With r²SCAN+rVV10, we obtain for Al2Se5 [C2/m] (-3% uniaxial strain along [010]) a mean atomic volume of 24.6 A^3/atom.

With r2SCAN, we obtain for monoclinic AlGaSc<sub>6</sub>Si<sub>4</sub> [C2/m, #12] a lowest zone-centre optic mode frequency (negative when imaginary) of 94.53 cm-1.

With HSE12s, we obtain for tetragonal MgSc<sub>4</sub>Zr [P4/mmm, #123] a density of states within about 0.2 eV of the Fermi energy of 1.210 states/eV per atom.

Calculations on rhombohedral As<sub>4</sub>HgIn<sub>4</sub>Se [R3m, #160] with r2SCAN yield a lowest zone-centre optic mode frequency (negative when imaginary) of 20.76 cm-1, a mean phonon thermal conductivity κ<sub>ph</sub> at a temperature of 300 K of 2.707 W/mK, a κ<sub>L</sub> perpendicular to c at 300 K of 3.491 W/mK and an orientation-averaged phonon thermal conductivity at 300 K for isotopically pure material of 2.713 W/mK.